* RuSi2 in No. 140, in the CoSi2 lattice: PET-OMat-S (machine-learned potential) lowest zone-center optical phonon frequency (negative if imaginary) -127.6 cm-1
* YSc2AlN4 in No. 65: v2-sregTM harmonic mean of the directional hole effective masses 0.374 m_e
* RaIn2H6 in R3m: r2SCAN meta-GGA formation energy from the elements 0.0 eV per atom
* Ti3Pd in Pm-3n: optB86b-vdW V/N 16 Å^3/atom